pseudomorphic Mg film on the bare MgO(100) surface, film thickness 1 ML by r2SCAN+rVV10 => WF 3.00 eV, min. distance, first deposited layer to substrate oxygen atoms 2.28 Å, surface-layer spin moment per atom, magnitude, from Hirshfeld analysis 0.00 μ_B